DFT-HSE06 predicts that BiCoTa3 (P2_1/m) has a N(E) within ~0.2 eV of E_F of 0.409 states/eV per atom. DFT-HSE06 gives ZnPb2S3 (Amm2) a computed smallest direct gap of 1.573 eV. DFT-HSE06 gives Cr7Si (Pm-3) an atomic volume of 11.1 Å³/atom. DFT-r2SCAN gives Sn4Se3S (C2) an E_form of -0.25 eV atom⁻¹. DFT-PBEsol predicts that CuZr2As2 (P6_3/mmc) has an E_form of -0.87 eV atom⁻¹. DFT (LDA) gives Sn2GeSi5 (Cmm2) an atomic volume of 22.8 Å³/atom. DFT-r2SCAN predicts that NiCu2Ir (I4/mmm) (-2.4% biaxial strain in the (100) plane) has a magnetic moment of 0.32 μB/atom. SG4 predicts that Pd4Ni2Ge3 (Amm2) has a N(E) within ~0.2 eV of E_F of 0.322 states/eV per atom. HISS gives Ni4AgSe8 (F-43m) (+2.4% uniaxial strain along [111]) a N(E) within ~0.4 eV of E_F of 0.386 states/eV per atom, an energy relative to the unstrained structure of 2.807 meV atom⁻¹ and a uniaxial stress (tension positive) of 1.932 GPa. DFT-PBEsol gives InCuCo4 (F-43m) an E_form of 0.22 eV atom⁻¹. DFT-r2SCAN predicts that V3NbAl2N2 (P3m1) has a unit-cell parameter a of 2.885 Å, a c-axis length of 13.48 Å, a mass density of 5.601 g/cm³, a mean nearest-neighbour distance of 2.205 Å, a shortest bond length from V to its first coordination sphere of 1.999 Å and a maximum first-shell bond length around vanadium of 2.021 Å. DFT-PBEsol predicts that AgCsS3 (C2/c) (+1% biaxial strain in the (001) plane) has a computed E_g of 1.16 eV. DFT-PBEsol predicts that silver tetracyanoborate (AgBC4N4) (P-43m) (remark: doubtful) has a hole conductivity effective mass (directional harmonic mean) of 3.954 m_e, a speed of sound (shear waves, polycrystal) of 1.462 km/s and a Debye temperature (elastic) of 188.0 K. DFT-PBEsol predicts that AuLiSr2O4 (P4/mmm) (remark: without LO-TO splitting) has a top zone-centre optical mode of 626 cm-1. HSE06+D3 gives xenon (Xe) (P6_3/mmc) (at 8 GPa) a relative volume change of -48.55 %. DFT-r2SCAN predicts that Al3NiPt2 (P-4m2) has a N(E) within ~0.2 eV of E_F of 0.474 states/eV per atom. DFT-HSE06 predicts that OsRbBr6 (R-3m) (at 1 GPa) (remark: doubtful: two programs disagree under PBEsol) has a magnetic moment of 0.38 μB/atom. optPBE-vdW gives Al4IrCo2 (R-3m) a N(E) within ~0.2 eV of E_F of 0.626 states/eV per atom. DFT-r2SCAN predicts that AuSrGe2 (Cmcm) (+2% biaxial strain in the (001) plane) has a computed E_g of 0.00 eV. DFT-PBEsol predicts that Al7Ir (Fm-3m) has an atomic volume of 15.0 Å³/atom. HISS gives La2WO6 (Pmn21) a computed smallest direct gap of 5.092 eV and a hole conductivity effective mass (directional harmonic mean) of 2.373 m_e. PBE0 gives Bi2ZnK2Rb2 (R-3m) (on the lattice of Cs2K2ZnBi2) a computed E_g of 1.51 eV. MN12-L gives L10 IrNb (-1% uniaxial strain along [001]) a N(E) within ~0.2 eV of E_F of 0.761 states/eV per atom and an avg. Fermi velocity v_F of 6.532 10⁵ m/s. HSEsol gives AlAgGeSe4 (I-4) an atomic volume of 24.4 Å³/atom. DFT-PBEsol gives FeMn2PtNi4 (Pmmm) (remark: not the ground state; doubtful: it relaxed to a cell whose proportions differ from the given one's by over 8%) a frequency of the lowest Γ-point optical mode (negative values denote imaginary frequencies) of 125.0 cm-1. PET-OMat-S (machine-learned potential) gives pyrochlore-type lanthanum zirconate (-1.2% biaxial strain in the (111) plane) an energy relative to the unstrained structure of 3.942 meV atom⁻¹ and an average in-plane normal stress (+ tensile, − compressive) of -3.701 GPa. DFT-r2SCAN gives SnIn4Ca5 (P4/mmm) an atomic volume of 28.3 Å³/atom. DFT-PBEsol gives Sn4Au5AgSb4 (P-1) a N(E) within ~0.4 eV of E_F of 0.402 states/eV per atom. PBEsol+D3(BJ) predicts that CH4N2O (P-42_1m) (at 3 GPa) has an effective mass of electrons of 1.86 m_e. MACE-MPA-0 (machine-learned potential) predicts that NiMnCo2Fe6 (P4mm) has an atomic volume of 11.6 Å³/atom. AM05 predicts that Sn3Sb (I-42d) has an E_form of 0.00 eV atom⁻¹. LDA (VWN) gives Hg5SrP4 (P-3m1) a computed E_g of 0.00 eV.